Calculated properties

adsorbate-free NiAl(110), recoil ejection of Ni from the surface, Ni pushed directly away from the surface along its normal, 4 Ni-Ni and 6 Ni-Al bonds holding it, 0.17 Å beneath the uppermost atom, 0.92 nm² cell at 0 K | r2SCAN molecular dynamics (remark: not checked against measurements) | outward kinetic energy left to the Ni once it has escaped (estimated after a recoil of 6.227 eV) 0.01 eV | outward kinetic energy left to the Ni once it has escaped (estimated after a recoil of 6.569 eV) 0.33 eV | outward kinetic energy left to the Ni once it has escaped (estimated after a recoil of 8.647 eV) 2.42 eV